Calculated properties

Q: What does DFT-r2SCAN give for Li3Hg (Pnma)?
A: The net magnetic moment is 0.00 μB/atom.

Task: estimate the r²SCAN+rVV10 result for MnIrP (P4/nmm, tetragonal).
Answer: net magnetic moment 0.00 μB/atom

Q: What does DD-r²SCANH with spin-orbit coupling give for BiAlTeO₆ (P312, trigonal)?
A: The excess of the least direct gap over the band gap by DD-r2SCANH is 0.04 eV.

Task: estimate the DFT-r2SCAN result for VWO₄ (C2/m, monoclinic).
Answer: net magnetic moment 0.33 μB/atom

Q: What does the Bethe-Salpeter equation (on r²SCAN's bands) give for LiPO3 (I-42d)?
A: The binding energy of the lowest singlet exciton by the Bethe-Salpeter equation is 1.437 eV, the height of the first bright exciton above the lowest singlet is 0.000 meV, the total oscillator strength of the first bright exciton is 0.32 per nm³, the best-polarised oscillator strength of the first bright exciton is 0.5 per nm³ and the height of the lowest singlet exciton above the lowest triplet is 353.0 meV.

Task: estimate the r²SCAN+U result for RbCuCoF₆ (Cc, monoclinic).
Answer: largest atomic moment 3.05 μB, magnetisation 0.00 T and lead of parallel spins over the best other order -35.3 meV per magnetic atom

Task: estimate the DFT-r2SCAN result for Rb₂FeO₃ (C2/c, monoclinic).
Answer: net magnetic moment 0.00 μB/atom

Q: What does DFT-r2SCAN give for protactinium monoxide (PaO) (Fm3̄m, cubic) (no spin)?
A: The density is 13.77 g/cm³, the cohesive energy is 7.16 eV/atom and the states at Fermi level is 2.039 per eV per atom.
In the lab, PaO (fcc, Fm-3m) shows a density of 13.439 g/cm³.

Q: What does DFT-r2SCAN give for PtAu₂Zn₂ (I4/mmm, tetragonal) (no spin)?
A: The formation energy is -0.36 eV/atom.

Task: estimate the DFT-r2SCAN result for WMoPt2 (Pmm2).
Answer: density 18.31 g/cm³, energy above competing phases 6 meV/atom, cohesive energy 6.54 eV/atom and states at Fermi level 0.65 per eV per atom

Q: What does DFT-r2SCAN give for NdIrP (I41md) (remark: 4f moments left out)?
A: The net magnetic moment is 0.00 μB/atom.

Q: What does DFT-PBE give for Cu₂B₃PS₄ (P1, triclinic)?
A: The volume is 13.8 Å³/atom.